Calculated properties

- w-Al0.67Sc0.33N(0001) capacitor (Mo(110) electrodes, shorted, V = 0), 8 cation planes thick, ordered alloy with zigzag chains of the rarer cation, bcc Mo strained to fit the film, abrupt single-domain model, with 1/3 N removed for each outermost cation at its top interface, polarized toward the top interface, planes counted from the interface that the polarization points away from: r2SCAN+rVV10 (remark: not checked against measurements) density of states at the Fermi level in cation plane 7 0.022 per eV per cation, density of states at the Fermi level in cation plane 8 0.088 per eV per cation